crystal, system, functional, remark, result
clean Ru(0001), "reaction MoCl5 → MoCl5* (between the inhibitors) at a full inhibitor layer of butanethiol (bound by BuSH → C4H9S* + ½ H2; 5.7 per nm²), less one molecule per cell,, 1.57 nm² supercell", r2SCAN+rVV10, "not checked against measurements; the inhibitors move aside, over an unknown barrier", "ΔE, separated reactants → adsorbed products -3.54 eV"
CHCCH(ads) → CHCC(ads) + H(ads) on the Mo(321) surface, -, RPBE//rev-vdW-DF2, not checked against measurements, reaction energy with each species adsorbed separately -0.54 eV
the reaction NH2* → NH* + H* on Ir(211) precovered with 9.1 NH per nm², 1.09 nm² cell, RPBE//rev-vdW-DF2, "not checked against measurements; the layer rearranges into a higher form than its reference, and a lower one may exist", reaction energy with each species adsorbed separately 0.64 eV
"silanol-terminated SiO₂(101) in the α-cristobalite structure, αOH = 4.9 OH/nm² (single silanols only)", "reaction O-Mg(C5H5)* + NH3 → O-Mg(NH2)* + CpH (co-reactant's ligand exchange; following O-H* + MgCp2 → O-Mg(C5H5)* + CpH; the grafted Mg is bonded to one O and one OH of the surface), 1.63 nm² surface cell", RPBE//r2SCAN+rVV10, not checked against measurements; other bonds change too, "E(separated products) − E(separated reactants) -0.78 eV; reaction energy ΔE, separated reactants → adsorbed products (before desorption) -0.73 eV; energy cost of desorbing the gaseous product from the surface -0.05 eV"
the reaction BCl2* → BCl* + Cl* on Rh(211), -, rev-vdW-DF2, not checked against measurements, reaction energy with each species adsorbed separately -1.23 eV